Formula  Space group  Method  Remark  Heat of formation [eV atom⁻¹]  expt.
beta-diniobium carbide  P-31m  r2SCAN meta-GGA  -  -0.6  Nb2C (phase not stated): formation enthalpy = -45.4 kcal/mol (298 K)
Mn2Fe  C2/m  SOGGA  doubtful: it includes the strain energy of another functional's geometry  -0.1  -
ordered Mg0.75Zn0.25O  Pm  DFT (PBEsol)  -  -2.4  -
ordered Rb2Al0.5In0.5Ga2  Imm2  DFT (PBEsol)  -  -0.1  -
K2PtI3Br  Amm2  DFT (PBEsol)  -  -1.1  -
ordered CdSnP1.5As0.5  C2  PET-OMat-S+D3(BJ) (machine-learned potential)  -  -0.1  -
Lu2PdCu  Pmc21  r2SCAN meta-GGA  -  -0.6  -
K6H4ClF  C2/m  r2SCAN meta-GGA  -  -1.0  -
Y5Zn  P4/mmm  r2SCAN meta-GGA  doubtful: it includes the strain energy of another functional's geometry  -0.1  -
calcium hafnate  R-3  DFT (PBEsol)  -  -3.4  CaHfO3 (Pnma): formation enthalpy = -433 kcal/mol, or -3.755 eV/atom (298 K)
SrAg2Te2  P-3m1  HSE06 hybrid DFT  -  -0.9  -
ZrTi2Co2Si3  Cmcm  BEEF-vdW  doubtful: it includes the strain energy of another functional's geometry  -0.8  -
Cr3Ni12Zn  P4/mmm  DFT (PBEsol)  -  0.0  -
Sc2Hf2Co3  R-3m  r2SCAN+rVV10  -  -0.2  -
Mn2Ga2Si  P-3m1  vdW-DF-cx  doubtful: it includes the strain energy of another functional's geometry  -0.1  -
Pd3AgZn  C2/m  PET-MAD-S 1.6 (machine-learned potential)  -  -0.3  -